At the PBEsol+SOC level, a neutral Al vacancy ($\mathrm{V_{Al}}$) (next to 4 P) in trigonal ordered Ga$_{0.5}$Al$_{0.5}$P$_{0.75}$As$_{0.25}$ in P3m1 (32-atom cell) (remark: doubtful: the moment doesn't fit the electron count, so bands are partly filled on this k-mesh) shows a net spin moment of the cell of 1.101 μB, a largest spin moment on one atom of 0.230 μB and a largest orbital moment on one atom, in size of 0.004 μB.

At the HISS level, a substitutional P impurity at the Te site ($\mathrm{P_{Te}}$) (site 3 of 3) in a sheet of ordered Sb$_{2}$S$_{0.5}$Te$_{2.5}$ (1 in 10) (remark: doubtful) shows a net spin moment of the cell of 0.500 μB and a largest spin moment on one atom of 0.153 μB.

At the r2SCAN+rVV10 level, a substitutional Cl impurity at the O site ($\mathrm{Cl_{O}}$) (site 2 of 4) in monoclinic TeSO$_{4}$ in Cc (1 in 16) shows a net spin moment of the cell of 1 μB and a largest spin moment on one atom of 0.181 μB.

At the r2SCAN+D3(BJ) level, a neutral K vacancy ($\mathrm{V_{K}}$) (8-fold site) in orthorhombic K$_{2}$P$_{3}$ in Fddd (40-atom cell) shows a net spin moment of the cell of 1 μB and a largest spin moment on one atom of 0.064 μB.

According to PBEsol, a neutral Ga-site vacancy in trigonal InGaAl4As6 in P3m1, No. 156 (calculated in a cell of 48 atoms) (remark: doubtful: the moment doesn't fit the electron count, so bands are partly filled on this k-mesh) has a net spin moment of the cell of 0.803 μB and a largest spin moment on one atom of 0.132 μB.

At the r2SCAN level, a substitutional Be impurity at the Al site ($\mathrm{Be_{Al}}$) in zinc aluminate spinel (1 in 8) (remark: doubtful: the moment doesn't fit the electron count, so bands are partly filled on this k-mesh) shows a net spin moment of the cell of 0.841 μB and a largest spin moment on one atom of 0.095 μB.

At the r2SCAN+rVV10 level, a substitutional Cl impurity at the Se site ($\mathrm{Cl_{Se}}$) (site 3 of 3) in monoclinic ordered SiS$_{0.5}$Se$_{1.5}$ in Cm (1 in 18) shows a net spin moment of the cell of 1 μB and a largest spin moment on one atom of 0.147 μB.

According to LDA, a neutral Sr vacancy ($\mathrm{V_{Sr}}$) in rhombohedral SrCaPI in R3m (28-atom cell) has a net spin moment of the cell of 1.995 μB and a largest spin moment on one atom of 0.167 μB.

According to HSE06, a neutral Te vacancy ($\mathrm{V_{Te}}$) (4-fold site) in a sheet of TaMnTe$_{2}$ (32-atom cell) (remark: doubtful: the k-mesh, or the interpolation on it, may be too coarse) has a net spin moment of the cell of 18.05 μB.

According to PBEsol+SOC, a substitutional As impurity at the O site ($\mathrm{As_{O}}$) (next to 1 Bi and 2 Mg) in monoclinic MgBi$_{2}$O$_{4}$ in C2/m (1 in 16) has a net spin moment of the cell of 0.987 μB, a largest spin moment on one atom of 0.293 μB and a largest orbital moment on one atom, in size of 0.002 μB.

According to HSE06, Ra substituting for Rb in RbCuO in I4/mmm (1 in 12) (remark: doubtful) has a net spin moment of the cell of 0.250 μB and a largest spin moment on one atom of 0.010 μB.

According to PBEsol, Er substituting for Pb in PbSe2 in I4/mcm (1 in 8) (remark: doubtful) has a net spin moment of the cell of 2.574 μB and a largest spin moment on one atom of 2.473 μB.